{"compound": "calcium nickel oxide (CaNiO₃)", "space_group": "P6₃/mmc", "method": "r²SCAN+U", "density ρ [g/cm3]": 4.47, "formation energy with respect to competing phases [meV/atom]": 82}
{"compound": "intermetallic Mg₂CuZn", "space_group": "Fm-3m", "method": "r²SCAN", "density ρ [g/cm3]": 4.56, "formation energy with respect to competing phases [meV/atom]": 90, "cohesive energy per atom [eV atom⁻¹]": 2.26, "Fermi-level density of states [per eV per atom]": 0.27}
{"compound": "barium platinum phosphide (BaPtP)", "space_group": "P2₁3", "method": "r²SCAN", "density ρ [g/cm3]": 8.52, "formation energy with respect to competing phases [meV/atom]": -141, "cohesive energy per atom [eV atom⁻¹]": 4.95, "Fermi-level density of states [per eV per atom]": 0.31}
{"compound": "Hf3Co2Si3", "space_group": "Cmcm", "method": "r²SCAN", "density ρ [g/cm3]": 10.20, "formation energy with respect to competing phases [meV/atom]": 11, "cohesive energy per atom [eV atom⁻¹]": 6.13, "Fermi-level density of states [per eV per atom]": 0.50}
{"compound": "V5Au", "space_group": "P-3c1", "method": "r²SCAN", "density ρ [g/cm3]": 8.94, "formation energy with respect to competing phases [meV/atom]": -34, "cohesive energy per atom [eV atom⁻¹]": 4.59, "Fermi-level density of states [per eV per atom]": 0.76}
{"compound": "zirconium arsenide (Zr₇As₄)", "space_group": "C2/m", "method": "r²SCAN", "density ρ [g/cm3]": 7.08, "formation energy with respect to competing phases [meV/atom]": -9, "cohesive energy per atom [eV atom⁻¹]": 5.79, "Fermi-level density of states [per eV per atom]": 0.61}
{"compound": "intermetallic ScRhAl₅", "space_group": "P4/mmm", "method": "MS2", "density ρ [g/cm3]": 3.99, "Fermi-level density of states [per eV per atom]": 0.30}
{"compound": "YScAl", "space_group": "P63/mmc", "method": "r²SCAN", "density ρ [g/cm3]": 3.70, "formation energy with respect to competing phases [meV/atom]": 21, "cohesive energy per atom [eV atom⁻¹]": 4.25, "Fermi-level density of states [per eV per atom]": 0.98}
{"compound": "Al₂Si₂O₇", "space_group": "P2₁/c", "method": "r²SCAN+rVV10", "density ρ [g/cm3]": 3.25, "formation energy with respect to competing phases [meV/atom]": 42, "cohesive energy per atom [eV atom⁻¹]": 6.52, "experiment": "Al2Si2O7 (metakaolinite): density 2.6 g/cm³ (298 K)"}
{"compound": "Sc2TeO6", "space_group": "P321", "method": "r²SCAN+D4", "density ρ [g/cm3]": 4.92, "formation energy with respect to competing phases [meV/atom]": -74}
{"compound": "Mo4Ni2C", "space_group": "Fd-3m", "method": "r²SCAN", "density ρ [g/cm3]": 9.61, "formation energy with respect to competing phases [meV/atom]": -11, "cohesive energy per atom [eV atom⁻¹]": 5.73, "Fermi-level density of states [per eV per atom]": 0.66}
{"compound": "iron platinum antimonide (Fe₃PtSb₈)", "space_group": "P2/m", "method": "r²SCAN", "density ρ [g/cm3]": 8.52, "formation energy with respect to competing phases [meV/atom]": 71, "cohesive energy per atom [eV atom⁻¹]": 3.40, "Fermi-level density of states [per eV per atom]": 0.22}
{"compound": "indium tin oxide (In₄Sn₃O₁₂)", "space_group": "P-1", "method": "r²SCAN", "density ρ [g/cm3]": 7.23, "formation energy with respect to competing phases [meV/atom]": 39, "cohesive energy per atom [eV atom⁻¹]": 4.63, "experiment": "In4Sn3O12 (rhombohedral, R-3): density 7.303 g/cm³ (calculated from X-ray cell)"}
{"compound": "zirconium zinc nitride (Zr₃ZnN)", "space_group": "Cmcm", "method": "PBEsol", "density ρ [g/cm3]": 7.05, "formation energy with respect to competing phases [meV/atom]": -48, "Fermi-level density of states [per eV per atom]": 0.62}
{"compound": "Sc₃₆In₁₈BN₁₈", "space_group": "P3m1", "system": "spin-unpolarized", "method": "r²SCAN", "density ρ [g/cm3]": 5.27, "cohesive energy per atom [eV atom⁻¹]": 5.07, "Fermi-level density of states [per eV per atom]": 0.75}
{"compound": "tungsten iron phosphide (WFe₁₅P₆₄)", "space_group": "P1", "method": "r²SCANh", "density ρ [g/cm3]": 4.40, "formation energy with respect to competing phases [meV/atom]": 63}